Simulation summary

When MgPt (space group P4/mmm) is calculated with r²SCAN (remark: doubtful), the mean Fermi speed is 11.09 10⁵ m/s.
When CuGe (space group P63/mmc) is calculated with M06-SX (remark: doubtful), the mean Fermi speed is 14.18 10⁵ m/s.
We ran rSCAN on RhV2W (space group P4/mmm) (remark: doubtful) and found that its mean Fermi speed is 2.454 10⁵ m/s.
When RuLiZn2 (space group Fm-3m) is calculated with GGA-PBEsol (remark: doubtful), the mean Fermi speed is 5.112 10⁵ m/s.
When Au3Li (space group P4/mmm) (at the lattice parameters of Au3Zn) is calculated with vdW-DF-cx (remark: doubtful), the mean Fermi speed is 8.989 10⁵ m/s.
We ran BEEF-vdW on Cu3Ru (space group Cmmm) (remark: doubtful) and found that its mean Fermi speed is 5.336 10⁵ m/s.
When CoPd3 (space group P4/mmm) (-1% biaxial strain in the (001) plane) is calculated with LDA (remark: doubtful), the mean Fermi speed is 3.617 10⁵ m/s.
When Ba2CoGa (space group R3m) (ε_[11-20] = -0.5%, uniaxial) is calculated with GGA-PBEsol (remark: doubtful), the mean Fermi speed is 2.079 10⁵ m/s.
When Sb2ZnZr (space group Amm2) is calculated with r²SCAN (remark: doubtful), the mean Fermi speed is 5.563 10⁵ m/s.
We ran HSE on AgCd2Pt (space group P4/mmm) (at the lattice parameters of Mg2PtAg) (remark: doubtful) and found that its mean Fermi speed is 9.658 10⁵ m/s.
When AuMg2Rh (space group P4/mmm) is calculated with r2SCAN+rVV10 (remark: doubtful), the mean Fermi speed is 6.247 10⁵ m/s.
When GaRuSr2 (space group R3m) is calculated with r2SCAN+SOC (remark: doubtful), the mean Fermi speed is 3.424 10⁵ m/s.
We ran LDA on MgPt2In (space group P4/mmm) (remark: doubtful) and found that its mean Fermi speed is 9.640 10⁵ m/s.
When CuRuScZr (space group F-43m) is calculated with r²SCAN (remark: doubtful), the mean Fermi speed is 4.609 10⁵ m/s.
We ran rSCAN on SrZnAg (space group P-6m2) (on the lattice of SrAuAg) (remark: doubtful) and found that its mean Fermi speed is 5.886 10⁵ m/s.
When In2Te (space group P-3m1) is calculated with HSE (remark: doubtful), the mean Fermi speed is 6.747 10⁵ m/s.